Calculations on B on Zn's site in ZnInGaO4 (space group R3m) (ordered model, charge +1, no free-carrier scattering, averaged over directions) with HSE06 (partly with r²SCAN force constants) + T-matrix and Boltzmann transport (remark: the same calculation in r2SCAN missed its lab check on dopants that give free carriers; the defect's scattering is probably a little low; the real, disordered material conducts heat much less well) yield a lattice contribution to the thermal conductivity at 300 K with 1 × 10¹⁷ defects per cm³ of 25.4 W/(m K), a lattice component of the thermal conductivity at 300 K with 1 × 10¹⁸ defects per cm³ of 25.2 W/(m K), a lattice thermal conductivity κl (300 K, 1e19 defects/cm³) of 24.0 W/(m K), a lattice thermal conductivity at 300 K for a defect concentration of 1 × 10²⁰ cm⁻³ of 18.8 W/(m K) and a lattice thermal conductivity (LTC) with 1 × 10^21 defects/cm^3 at T = 300 K of 10.7 W/(m K).
Calculations on Zr on Al's site next to interstitial H in α-Al2O3 (space group R-3c) (charge -2, C3 symmetry, local vibrational mode: the highest of 2, an asymmetric Al-H-Zr stretch) with DFT-r2SCAN (remark: rough, as the stretch pulls hard on its neighbours) yield a change in harmonic wavenumber upon deuteration at the defect's H site of -696.3 cm-1 and a harmonic isotopic frequency ratio ω_H/ωD (D substituted for the H atom of the defect) of 1.405.
Calculations on Pb impurity at the Σ9 (221)[11̄0] symmetric tilt grain boundary in face-centered cubic Al (lowest-energy site, one solute atom per 0.96 nm²) with DFT-r2SCAN yield a shortest Pb-Al distance from the solute of 2.77 Å, a net atomic charge of the Pb solute (Bader) of -0.68 e and a lead solute atomic volume from Voronoi analysis of 20.4 Å^3.
Calculations on Os substituting for Si in β-trisilicon tetranitride (ground-state structure at each charge state q) with DFT-r2SCAN (remark: not checked against measurements) yield a ΔV_rel (q = -1, EF = EV) of 8.0 Å^3 and a relaxation volume in charge state -1 with the Fermi level at the conduction band minimum of 5.7 Å^3.
Calculations on a shorted FeCAP made of (001)-oriented Pca21 Hf₀.₅Zr₀.₅O₂ and W(110) electrodes (8 cation planes thick, ordered alloy, bcc W strained to fit the film, abrupt single-domain model, polarization counted from cubic fluorite, with Ti in place of all the outermost cations at its top interface, polarized away from the top interface) with r²SCAN+rVV10 (remark: not checked against measurements) yield a Pz(mid-film structure) − Pz(cubic fluorite) at zero field of 56.6 μC cm⁻², a D (mid-film) of 57.1 μC cm⁻², a mid-film strain along the film normal, referenced to bulk with identical in-plane lattice constants of -0.3 % and a bulk value of the average out-of-plane cation–anion polar shift of 0.29 Å.
Calculations on CH₂C(O)CHC(CH₂)O* dissociation to CH₂C(O)CHC(CH)O* + H* at the (0001) surface of ruthenium with rev-vdW-DF2 (remark: not checked against measurements) yield a surface reaction energy ΔE, each adsorbate in its own cell of 0.43 eV.
Calculations on AlCl3 adsorbed on fluorinated hexagonal La2O3(0001), with 15.0 F per nm² (coverage 0.83 per nm², intact) with HSE06-D3//r²SCAN+rVV10 (remark: not checked against measurements; one of several forms of this termination; the surface is metastable, as it has a lower form; a bond of the surface opens) yield an adsorption energy per half Al₂Cl₆ molecule consumed, free Al₂Cl₆ as reference of -1.95 eV.
Calculations on α-cristobalite SiO₂(101) with an initial single-silanol density of 4.9 nm⁻², following HF adsorption at 0.6 nm⁻² (surface area of 1.63 nm² per cell) with r²SCAN+rVV10 yield a ⟨q_Bader⟩, added H, CN_O = 1 of 0.61 e and a r(H-O), average bond length for added H atoms bonded to 1 O of 0.969 Å.
With r²SCAN+rVV10, we obtain for the etch step (*Si)Si(OH)3 + H2O(g) + NH3(g) → *SiH + NH3(g) + Si(OH)4(g) (H2O breaking the last Si-Si back bond, with NH3 as the proton's relay; once the site has reacted with 2 H2O) on Si(100)-(2×1) surface with every surface dimer terminated by one H per atom (surface area of 1.18 nm² per cell) (remark: not checked against measurements) an E_coads of both molecules before reaction (negative if bound) of -1.00 eV, an overall reaction energy, separated reactants to separated products of -1.10 eV, an energy of the adsorbed product state with respect to the separated reactants of -1.76 eV and a co-desorption energy of the two gaseous products of 0.66 eV.
Calculations on ZrO₂, polar orthorhombic phase (Pca21) (εxx = εyy = -3% referred to the polar phase's (001) plane, this phase's own lowest-energy orientation) with RPA@r²SCAN on r²SCAN+rVV10 geometries (remark: not checked against measurements) yield a relative energy with respect to the ferroelectric Pca2_1 film of -54.9 meV per formula unit.
With rev-vdW-DF2//r²SCAN+rVV10, we obtain for the etch step XeF2(g) → F (on 3 Rh) + XeF (on 1 Rh) (XeF2 breaking its Xe-F bond) on (111)-oriented rhodium with a clean surface (surface area of 0.99 nm² per cell) (remark: not checked against measurements; its electronic state is in doubt; r2SCAN+rVV10's magnetism here may be an artefact) an energy of reaction, separated reactants to product of -1.85 eV.
With r²SCAN-D4/SMD//B3LYP-D4, we obtain for Si-Ge bond breaking by OH⁻(aq) in SiGe modeled as a Si(GeH₃)₃-GeH₃ cluster (3 additional explicit water molecules, 1 M etchant, associative mechanism) (remark: this method missed its lab check; ωB97M-V's barriers for Ge and SiGe are far above those from measured etch rates) a maximum Gibbs energy rise from the reactants or any minimum to a later transition state at 25 °C of 63.7 kJ mol⁻¹ and a log₁₀(k_TST/s⁻¹) per bond (25 °C, [etchant] = 1 M) of 1.6.
Calculations on substitutional As on the Sn site in freestanding 1T-SnS₂ monolayer with r²SCAN+rVV10 with spin–orbit coupling (remark: such values missed their lab check) yield a (-1/0) CTL above the VBM of 1.27 eV, a (-1/0) CTL below the CBM of 0.69 eV and a vacuum-aligned ε(0/-1) of -5.85 eV.
Calculations on the gas-phase reaction SnMe3(NEtMe) → SnHMe3 + MeN=CHMe with PBE0-D3(BJ) yield a modulus of the imaginary harmonic frequency of the transition structure of 883 cm-1, an interatomic distance between carbon and hydrogen in the transition state, for the bond that breaks of 1.506 Å, an interatomic distance between tin and nitrogen in the transition state, for the bond that breaks of 2.425 Å and a Sn-H distance of the forming bond at the TS of 1.966 Å.
Calculations on a surface Hf atom (bonded to 4 O, and to O of the adsorbate; 0.8 Å below the adsorbate-free surface's top heavy atom) beside intact adsorbed acetylacetone (enol) on bare monoclinic HfO2(001) (coverage 0.95 per nm²) with r²SCAN+rVV10 (remark: the surface is metastable, as it has a lower form; at best metastable, as a reacted form is lower; a bond of the surface opens) yield a Hf-O bond length (min) of 1.92 Å, a distance from Hf to its farthest bonded O neighbor of 2.19 Å and a bond length between surface Hf and adsorbate O of 2.00 Å.
With ωB97X-D3(BJ), we obtain for gaseous TiCl2(NH2)⁻ (triplet, anion of: amidodichlorotitanium) a ZPE correction of 0.697 eV, a smallest harmonic wavenumber of 90 cm-1 and a highest harmonic vibrational frequency of 3601 cm-1.
Calculations on the gas-phase ion-pair formation e⁻ + GeCl3(O2CH) → GeCl3⁻ + O2CH⁺ (rearranged) + e⁻ with PBE0-D3(BJ)//ωB97X-D3(BJ) (remark: not checked against measurements) yield a thermochemical threshold Eth(0 K) of 7.49 eV.
With DFT (LDA), we obtain for Mo-doped monoclinic Hf₀.₅Zr₀.₅O₂ (P21/c) with 12.5% of cation sites doped and charge-compensating cation vacancies on 6.25% of cation sites (relaxed lattice parameters and positions (zero stress), one Zr₁₄Hf₁₂Mo₄O₆₄ SQS, no configurational averaging) (remark: not checked against measurements) an energy relative to the polar o-phase (Pca2_1) of -72.0 meV per formula unit.
Calculations on one adsorbed Ir atom at a B-type step (triangular microfacet) of Ir(111) with an alternating Ir–Al step edge with r²SCAN+rVV10 (remark: the adatom is metastable, as it's lower once it enters or rearranges the surface; the added element's arrangement is assumed) yield an E(step foot) − E(terrace) of -1.091 eV.
With DFT-r2SCAN, we obtain for N on O's site in rutile SnO2 (space group P42/mnm) (neutral, 1 unpaired electron) a N self-force constant along the softest principal axis of 5.7 eV/Å², a N self-force constant in the principal direction of intermediate stiffness of 16.2 eV/Å² and a N self-force constant along the stiffest principal axis of 26.2 eV/Å².
With DD-r²SCAN, we obtain for Zn substituting for Si in sinoite (disilicon dinitride oxide) (net magnetization 3 μB (q = +1), 2 μB (q = 0), metastable geometry for q = 0) (remark: the spin is unsure; such values missed their lab check) a reorganization energy in charge state +1, from the optimized geometry of charge state 0 of 0.99 eV, a S (q = +1, from the q = 0 geometry) of 14, a 1D effective phonon energy ħΩ, charge +1, +1/0 CCD of 60 meV, a reorganization energy in charge state 0, from the optimized geometry of charge state +1 of 1.06 eV, a S (q = 0, from the q = +1 geometry) of 14 and a 1D effective phonon energy ħΩ, charge 0, +1/0 CCD of 67 meV.
With DFT-r2SCAN, we obtain for extra H atom at an interstitial site near the amorphous Al₂O₃/amorphous SiO₂ interface (on the a-SiO₂ side, 3.5 Å from interface 2, bonds: 1 O at charge +1, 2 Al at charge -1, Fermi level at the valence band maximum of a-Al₂O₃, chemical potential from H₂ molecules) (remark: one site in one model; not checked against measurements) an E_form(q = 0) of 2.26 eV.
With ωB97M-V/SMD//B3LYP-D4 with 12 explicit outer waters, we obtain for the aqueous half-reaction [WO3(OH)]⁻ + 2 H2O + H⁺ + e⁻ ⇌ [WO(OH)4(H2O)]⁻ (remark: the method's mean absolute error on like measurements is 0.19 V) a standard reduction potential E° versus the standard hydrogen electrode of -0.41 V.
Calculations on tetragonal YC2 (space group I4/mmm) with r²SCAN with spin–orbit coupling + Boltzmann transport (remark: the same calculation in r2SCAN missed its lab check) yield an electron-phonon resistivity at 673 K along [100] of 45.8 micro-ohm cm, a phonon-limited electrical resistivity along c at 673 K of 24.9 micro-ohm cm and an average electrical resistivity over crystal directions at 673 K, phonon scattering only of 35.8 micro-ohm cm.
With DFT-r2SCAN, we obtain for H substituting for N in zincblende boron nitride (charge state +1, 1 unpaired electron) a H self-force constant along the softest principal axis of 4.0 eV/Å², a H self-force constant in the principal direction of intermediate stiffness of 4.2 eV/Å² and a H self-force constant along the stiffest principal axis of 16.6 eV/Å².
Calculations on 4H-SiC (space group P6₃mc) in which In replaces 2.78% of the C atoms (1.3×10²¹ cm⁻³) (charge-neutral periodic doping, hexagonal site bonded to 4 silicon atoms, cell fixed to the undoped r2SCAN lattice, dopant site symmetry 3m, no spin-orbit interaction) with HSE06 on r²SCAN geometries (remark: not checked against measurements; another form is close in energy, and other methods may prefer it) yield a calculated mean energy of the third-lowest minority-spin impurity band in the gap (above the valence band edge) of 2.53 eV, a calculated bottom of the third-lowest minority-spin impurity band in the gap (above the valence band edge) of 2.45 eV, a calculated top of the third-lowest minority-spin impurity band in the gap (above the valence band edge) of 2.77 eV, a filling of the third-lowest minority-spin impurity band in the gap of 25 %, a share on In of the third-lowest minority-spin impurity band in the gap of 30 % and a share on In's neighbors of the third-lowest minority-spin impurity band in the gap of 26 %.
With rev-vdW-DF2, we obtain for SiH₃N(C(CH₃)(NCH(CH₃)₂))(CH(CH₃)₂)(ads) on NiSi(111) with Ni/Si surface termination a nearest surface Si distance from adsorbate N of 1.93 Å, a maximum C-C bond length within the adsorbate of 1.53 Å, a d_max(C-N) within the adsorbate of 1.50 Å, a nitrogen–silicon bond length in the adsorbate of 1.79 Å and a d_max(Si-H) within the adsorbate of 1.50 Å.
With r²SCAN with a full core hole, we obtain for an O atom (neighbours Ga at 1.88 Å (which has 5 O), Zn at 1.91 Å (4 O), Ga at 2.00 Å (5 O), In at 2.19 Å (6 O)) in amorphous In-Ga-Zn oxide (In:Ga:Zn = 1:3:2) (defect-free, quenched sample 3, 1 eV broadening, energy scale calibrated to ZnO's measured peak) (remark: not checked against measurements; a learned potential made the glass) a cross section at the 1st of 2 maxima in the O K-edge NEXAFS spectrum of 1.19 Mb and an O K-edge XAS peak cross-section (peak 2 of 2) of 0.82 Mb.
With ωB97X-D3(BJ), we obtain for the bimolecular gas-phase exchange ZrF₄ + AlH₃ → ZrHF₃ + AlH₂F a length of the reacting Zr–F bond in the first reactant of 1.90 Å, a Zr–F Mayer bond order in the first reactant (reacting bond) of 0.92, an atomic charge of Zr in the first reactant from Hirshfeld population analysis of 1.06 e, a r(Al-H) for the reacting bond of reactant 2 of 1.59 Å, a Mayer bond order of the second reactant's reacting aluminum–hydrogen bond of 0.95 and an Al Hirshfeld charge (reactant 2) of 0.49 e.
With DFT-r2SCAN, we obtain for self-trapped holes (a peroxide at charge +2) in amorphous Ga-Zn oxide (Ga:Zn = 1:5) (mean over sites at the top of the valence band, Fermi level at the conduction band minimum, against the perfect film) (remark: a learned potential made the glass; not checked against measurements, and a related check on crystals missed) an E_form, charge state +2 of 3.31 eV.
Calculations on a Zn atom (bonded to 4 O at 1.92 to 2.13 Å) in amorphous indium gallium zinc oxide with an atomic ratio of In:Ga:Zn = 2:1:1 (pristine, quenched model 3) with r²SCAN with semicore states (remark: such values missed their lab check; a learned potential made the glass) yield a ⁶⁷Zn NMR quadrupolar coupling parameter C_Q of 20.0 MHz.
Calculations on interstitial H in amorphous In-Ga-Zn oxide (In:Ga:Zn = 3:2:1) (174-atom sample no. 7) with r²SCAN + transition-state theory (remark: a learned potential made the glass; the activation energy is too high, to judge by measurements) yield a log10 D (cm²/s) at 100 °C, q = +1 of -19.0, a log10 D (cm²/s) at 200 °C, q = +1 of -15.1, a log10 D (cm²/s) at 300 °C, q = +1 of -12.6 and a log10 D (cm²/s) at 400 °C, q = +1 of -10.8.